crystal & system & theory & remark & log10 of the molecular desorption rate constant in s⁻¹ at 150 °C \\
\hline
methylated amorphous SiO2 (a model of SiOCH), with 2.8 Si-CH3 and 1.4 OH per nm² & TiI4 adsorbed, 1.45 nm² cell & transition-state theory on rev-vdW-DF2//r2SCAN+rVV10 & not checked against measurements; one patch of a glass that a learned potential made; the slab may have a lower form & 12.1 \\